First-principles data

formula  case  method  d_B-Si (new bond, product state) [Å]  d_H-Si (new bond, product state) [Å]
H-capped silicon (100)-(2×1) surface, one H on each atom of the dimers  reaction B2H6 → B2H5* + H* (opening one of the surface's Si-Si bonds), lateral cell area: 1.18 nm²  r²SCAN+rVV10  2.14  1.48